DFT results

Within r2SCAN+rVV10, the etch step (*NH)2(*O)SiF + HCl(g) → (*NH)(*O)SiClF···*NH2 (HCl adding across the Si-N back bond; NH in place of two of the site's O neighbours) on OH-terminated α-cristobalite SiO$_{2}$(101) (4.9 single silanols/nm²) (1.63 nm² slab cell) (remark: the saddle covers only part of the step) is found to have a zero-point correction to the activation barrier (from the adsorbed state) of 0.14 eV and a zero-point correction to the transition-state energy (relative to the separated reactants) of 0.20 eV.

The reaction SnH4(g) + H* → SnH3* + H2(g) (exchange with a surface group; the molecule's Sn atom gives one of its own H atoms to the leaving group, and takes the surface's) at a surface Si atom on H-terminated Si(001)-(2×1) (in-plane supercell area 2.36 nm²) was studied in r2SCAN+rVV10, where its zero-point correction to the activation barrier (from the adsorbed state) equals -0.11 eV, its zero-point correction to the transition-state energy (relative to the separated reactants) equals -0.08 eV, its zero-point correction to the adsorption energy before reaction equals 0.03 eV and its zero-point correction to the reaction energy (from the separated reactants to the separated products) equals -0.08 eV.

Within r2SCAN+rVV10, the reaction I* + H* → HI(g) (recombinative desorption) at the two atoms of one dimer (Ge-I and Ge-H) on otherwise H-covered Si(001)-2×1 (2.36 nm² cell) is found to have a zero-point correction to the activation barrier of -0.11 eV and a zero-point correction to the reaction energy (to the separated products) of -0.09 eV.